DFT results

According to r2SCAN, an ordered alloy with Cr on 1 of 16 W sites in W in Im-3m (neutral W15Cr cell of symmetry Pm-3m, in tension along [100], other stresses relaxed) (remark: run without spin, though a magnetic state lies lower at the highest stress) has a relative change in volume ΔV/V0 under 1% tensile strain of 0.5 %, a relative change in volume ΔV/V0 under 2.5% tensile strain of 1.1 %, a relative change in volume ΔV/V0 under 5% tensile strain of 2.2 %, a relative change in volume ΔV/V0 under 7.5% tensile strain of 3.3 %, a relative change in volume ΔV/V0 under 10% tensile strain of 4.1 % and a relative change in volume ΔV/V0 under 12.5% tensile strain of 4.7 %.